Computed values

reaction Mo(C6H6)2* → Mo(cyclo[CCHCHCHCHCH])(C6H6)* + H* on Mo(111) | harmonic transition-state theory on r2SCAN+rVV10//rev-vdW-DF2 (remark: the same calculation in rev-vdW-DF2 missed its lab check on barriers) | log10 of the forward rate constant in s⁻¹ (200 °C) 8.2 | log10 of the forward rate constant in s⁻¹ (300 °C) 9.1 | log10 of the forward rate constant in s⁻¹ (400 °C) 9.8 | log10 of the backward rate constant in s⁻¹ (300 °C, per site at unit coverages) -29.0 | log10 of the reaction probability per collision from the gas (300 °C) 0.0
CHCCHC_ad → 2 CHC_ad on Ir(211) | harmonic transition-state theory on RPBE//rev-vdW-DF2 | log10 of the forward rate constant in s⁻¹ (200 °C) -0.1 | log10 of the forward rate constant in s⁻¹ (300 °C) 2.3 | log10 of the forward rate constant in s⁻¹ (400 °C) 4.1 | log10 of the backward rate constant in s⁻¹ (300 °C, per site at unit coverages) -6.7
bond scission of adsorbed CHCHC(O)CHCCHC that gives CCHC(O)CHCCHC* and H* on ruthenium (0001) | harmonic transition-state theory on RPBE//rev-vdW-DF2 | log10 of the forward rate constant in s⁻¹ (200 °C) 11.2 | log10 of the forward rate constant in s⁻¹ (300 °C) 11.6 | log10 of the forward rate constant in s⁻¹ (400 °C) 11.9 | log10 of the backward rate constant in s⁻¹ (300 °C, per site at unit coverages) 7.9
bond scission of adsorbed CFO that gives CO* and F* on rhodium (211) | harmonic transition-state theory on optB88-vdW//rev-vdW-DF2 (remark: the same calculation in rev-vdW-DF2 missed its lab check on barriers; the saddle is mainly another motion than the bond's breaking) | log10 of the forward rate constant in s⁻¹ (200 °C) 9.4 | log10 of the forward rate constant in s⁻¹ (300 °C) 10.1 | log10 of the forward rate constant in s⁻¹ (400 °C) 10.5 | log10 of the backward rate constant in s⁻¹ (300 °C, per site at unit coverages) -1.3
reaction Mo((CH3)3CN)(N(CH3)2)* → Mo((CH3)3CN)* + N(CH3)2* on Si-terminated hexagonal MoSi2(10-11) | harmonic transition-state theory on rev-vdW-DF2 (remark: this method missed its lab check on barriers; the surface itself rearranges; no saddle, and the path may rise further) | log10 of the forward rate constant in s⁻¹ (200 °C) 7.0 | log10 of the forward rate constant in s⁻¹ (300 °C) 8.3 | log10 of the forward rate constant in s⁻¹ (400 °C) 9.2 | log10 of the backward rate constant in s⁻¹ (300 °C, per site at unit coverages) 3.7